First-principles data

Formula	Space group	Method	Formation energy per atom [eV atom⁻¹]
TiBe2CN	P-3m1	DFT-r2SCAN	-0.87
NbHS₂	P6₃/mmc	r2SCAN+rVV10	-1.00